Simulation summary

When an In atom (with a share of the trapped electrons; neighbours O at 2.08, 2.23, 2.41 and 2.45 Å; nearest metal Ga at 2.70 Å; 1.87 Å from the defect) at an O vacancy (charge 0; the missing O was bonded to 1 In and 2 Ga; nearest metals Ga at 1.5 Å, In at 1.9 Å, Ga at 2.4 Å, In at 3.2 Å and Ga at 3.6 Å) in In-Ga-O in the amorphous phase (In:Ga at. ratio 1:2) is calculated with r2SCAN meta-GGA (remark: a learned potential made the glass), the s-electron gain inside the atomic sphere vs. the same atom with no defect is 0.15. When an In atom (with a share of the trapped electrons; neighbours O at 2.20, 2.23, 2.25 and 2.28 Å; nearest metal Zn at 2.56 Å; 2.7 Å from the defect) at interstitial H (charge -1; as a hydroxyl; nearest metals Zn at 2.5 Å, Zn at 2.7 Å, In at 2.7 Å, In at 3.0 Å and In at 3.0 Å) in amorphous In-Zn oxide (In:Zn = 2:1) is calculated with r2SCAN meta-GGA (remark: a learned potential made the glass; the structure isn't a minimum in HSE06; it may ionize in a larger cell; metals trap two of the electrons, and in HSE06 such forms are almost never as stable as charge +1; includes a lasting rearrangement of the glass), the s-electron gain inside the atomic sphere vs. the same atom with no defect is 0.15. When an In atom (with a share of the trapped electrons; neighbours O at 2.06, 2.08, 2.20 and 2.24 Å; nearest metal In at 3.01 Å; 1.96 Å from the defect) at an O vacancy (charge 0; the missing O was bonded to 3 In and 1 Ga; nearest metals In at 1.7 Å, In at 2.0 Å, Ga at 2.4 Å, In at 2.7 Å and In at 3.6 Å) in In-Ga-O in the amorphous phase (In:Ga at. ratio 3:1) is calculated with r2SCAN meta-GGA (remark: a learned potential made the glass), the s-electron gain inside the atomic sphere vs. the same atom with no defect is 0.05. We ran r2SCAN meta-GGA on a Ga atom (with a share of the trapped electrons; neighbours O at 1.89, 1.89 and 1.99 Å; nearest metal Ga at 2.43 Å; 1.57 Å from the defect) at an O vacancy (charge 0; the missing O was bonded to 3 Ga; nearest metals Ga at 1.5 Å, Ga at 1.6 Å, Ga at 2.6 Å, Ga at 3.5 Å and Zn at 3.5 Å) in amorphous In-Ga-Zn oxide (In:Ga:Zn = 1:4:1) (remark: a learned potential made the glass) and found that its s-electron gain inside the atomic sphere vs. the same atom with no defect is 0.09. We ran r2SCAN meta-GGA on a Zn atom (with a share of the trapped electrons; neighbours O at 1.97, 2.06 and 2.17 Å; nearest metal Zn at 2.51 Å; 3.75 Å from the defect) at interstitial H (charge -1; as a hydroxyl; nearest metals Zn at 2.3 Å, Zn at 2.3 Å, Zn at 2.6 Å, Zn at 2.7 Å and In at 2.8 Å) in amorphous 1:3:6 indium-gallium-zinc oxide (remark: a learned potential made the glass; metals trap two of the electrons, and in HSE06 such forms are almost never as stable as charge +1) and found that its s-electron gain inside the atomic sphere vs. the same atom with no defect is 0.11. When an In atom (with a share of the trapped electrons; neighbours O at 2.11, 2.13, 2.38 and 2.56 Å; nearest metal In at 2.81 Å; 1.45 Å from the defect) at an O vacancy with one H 2.2 Å away (charge -1; as H on metal; the missing O was bonded to 2 In and 1 Ga; the metals nearest to the vacant site are In at 1.4 Å, In at 1.9 Å, Ga at 2.9 Å, Zn at 3.0 Å and Ga at 3.1 Å) in low-density a-InGaZnO4 model with ρ = 5.53 g·cm⁻³ is calculated with r2SCAN meta-GGA (remark: a learned potential made the glass; it may ionize in a larger cell; metals trap two of the electrons, and in HSE06 such forms are almost never as stable as charge +1), the s-electron gain inside the atomic sphere vs. the same atom with no defect is 0.22. When an In atom (with a share of the trapped electrons; neighbours O at 2.11, 2.12 and 2.39 Å; nearest metal Zn at 2.68 Å; 1.38 Å from the defect) at an O vacancy with one H 4.8 Å away (charge -1; as H on metal; the missing O was bonded to 1 In and 2 Zn; the metals nearest to the vacant site are In at 1.4 Å, Zn at 2.0 Å, Zn at 2.5 Å, Zn at 3.1 Å and Zn at 3.3 Å) in amorphous 1:1:2 indium-gallium-zinc oxide is calculated with r2SCAN meta-GGA (remark: a learned potential made the glass; metals trap two of the electrons, and in HSE06 such forms are almost never as stable as charge +1), the s-electron gain inside the atomic sphere vs. the same atom with no defect is 0.20. We ran r2SCAN meta-GGA on a Ga atom (with a share of the trapped electrons; neighbours O at 1.78, 1.96 and 2.01 Å; nearest metal Ga at 2.38 Å; 3.2 Å from the defect) at interstitial H (charge -1; as a hydroxyl; nearest metals Ga at 2.4 Å, Ga at 2.5 Å, Ga at 2.9 Å, Ga at 3.0 Å and Ga at 3.2 Å) in Ga-Zn-O in the amorphous phase (Ga:Zn at. ratio 5:1) (remark: a learned potential made the glass; metals trap two of the electrons; includes a lasting rearrangement of the glass) and found that its s-electron gain inside the atomic sphere vs. the same atom with no defect is 0.09. When an In atom (with a share of the trapped electrons; neighbours O at 2.17, 2.24, 2.27, 2.28 and 2.42 Å; nearest metal Zn at 2.87 Å; 4.22 Å from the defect) at interstitial H (charge -1; as a hydroxyl; nearest metals Zn at 2.3 Å, Zn at 2.4 Å, Ga at 2.7 Å, Zn at 2.9 Å and Ga at 3.0 Å) in amorphous 2:1:3 indium-gallium-zinc oxide is calculated with r2SCAN meta-GGA (remark: a learned potential made the glass; it may ionize in a larger cell; metals trap two of the electrons, and in HSE06 such forms are almost never as stable as charge +1), the s-electron gain inside the atomic sphere vs. the same atom with no defect is 0.11. When an In atom (with a share of the trapped electrons; neighbours O at 2.22, 2.23 and 2.26 Å; nearest metal Zn at 2.87 Å; 4.03 Å from the defect) at an O vacancy holding one H (charge -1; as H on metal; the missing O was bonded to 4 Zn; nearest metals Zn at 1.7 Å, Zn at 1.8 Å, Zn at 2.3 Å, Zn at 3.2 Å and Zn at 3.4 Å) in In-Zn-O in the amorphous phase (In:Zn at. ratio 1:2) is calculated with r2SCAN meta-GGA (remark: a learned potential made the glass; it may ionize in a larger cell; metals trap two of the electrons, and in HSE06 such forms are almost never as stable as charge +1; includes a lasting rearrangement of the glass), the s-electron gain inside the atomic sphere vs. the same atom with no defect is 0.32. We ran r2SCAN meta-GGA on an In atom (with a share of the trapped electrons; neighbours O at 2.10, 2.19 and 2.26 Å; nearest metal In at 3.26 Å; 1.86 Å from the defect) at an O vacancy (charge 0; the missing O was bonded to 4 In; nearest metals In at 1.9 Å, In at 2.3 Å, In at 2.5 Å, In at 2.7 Å and Zn at 3.1 Å) in In-Zn-O in the amorphous phase (In:Zn at. ratio 5:1) (remark: a learned potential made the glass; it may ionize in a larger cell) and found that its s-electron gain inside the atomic sphere vs. the same atom with no defect is 0.16. We ran r2SCAN meta-GGA on an In atom (with a share of the trapped electrons; neighbours O at 2.15, 2.21 and 2.22 Å; nearest metal Ga at 2.69 Å; 3.52 Å from the defect) at interstitial H (charge -1; as a hydroxyl; nearest metals Ga at 2.6 Å, Ga at 2.6 Å, In at 2.6 Å, Ga at 2.6 Å and In at 2.7 Å) in amorphous 3:2:1 indium-gallium-zinc oxide (remark: a learned potential made the glass; it may ionize in a larger cell; metals trap two of the electrons, and in HSE06 such forms are almost never as stable as charge +1) and found that its s-electron gain inside the atomic sphere vs. the same atom with no defect is 0.20. When a Zn atom (with a share of the trapped electrons; neighbours O at 2.00, 2.02 and 2.07 Å; nearest metal In at 2.60 Å; 4.19 Å from the defect) at interstitial H (charge -1; as a hydroxyl; nearest metals Zn at 2.4 Å, In at 2.6 Å, Ga at 2.6 Å, In at 2.7 Å and In at 2.9 Å) in amorphous 3:1:1 indium-gallium-zinc oxide is calculated with r2SCAN meta-GGA (remark: a learned potential made the glass; metals trap two of the electrons, and in HSE06 such forms are almost never as stable as charge +1; includes a lasting rearrangement of the glass), the s-electron gain inside the atomic sphere vs. the same atom with no defect is 0.06. When an In atom (with a share of the trapped electrons; neighbours O at 2.12, 2.22 and 2.29 Å; nearest metal Ga at 2.73 Å; 1.62 Å from the defect) at an O vacancy holding one H (charge -1; as H on metal; the missing O was bonded to 2 In and 1 Ga; nearest metals Ga at 1.6 Å, In at 1.6 Å, In at 2.8 Å, Ga at 3.2 Å and Zn at 3.5 Å) in amorphous In-Ga-Zn oxide (In:Ga:Zn = 2:1:2) is calculated with r2SCAN meta-GGA (remark: a learned potential made the glass; it may ionize in a larger cell; metals trap two of the electrons, and in HSE06 such forms are almost never as stable as charge +1), the s-electron gain inside the atomic sphere vs. the same atom with no defect is 0.24. We ran r2SCAN meta-GGA on an In atom (with a share of the trapped electrons; neighbours O at 2.10, 2.19, 2.21, 2.34 and 2.50 Å; nearest metal In at 2.74 Å; 2.72 Å from the defect) at interstitial H (charge -1; as a hydroxyl; nearest metals In at 2.6 Å, In at 2.7 Å, In at 2.7 Å, In at 3.0 Å and In at 3.1 Å) in amorphous In-Ga-Zn oxide (In:Ga:Zn = 4:1:1) (remark: a learned potential made the glass; it may ionize in a larger cell; metals trap two of the electrons, and in HSE06 such forms are almost never as stable as charge +1) and found that its s-electron gain inside the atomic sphere vs. the same atom with no defect is 0.08. We ran r2SCAN meta-GGA on a Ga atom (with a share of the trapped electrons; neighbours O at 1.88, 1.96, 2.02 and 2.06 Å; nearest metal Ga at 2.63 Å; 1.71 Å from the defect) at an O vacancy (charge 0; the missing O was bonded to 3 Ga; nearest metals Ga at 1.5 Å, Ga at 1.7 Å, Ga at 1.9 Å, Ga at 3.6 Å and Ga at 3.6 Å) in In-Ga-O in the amorphous phase (In:Ga at. ratio 1:5) (remark: a learned potential made the glass) and found that its s-electron gain inside the atomic sphere vs. the same atom with no defect is 0.07.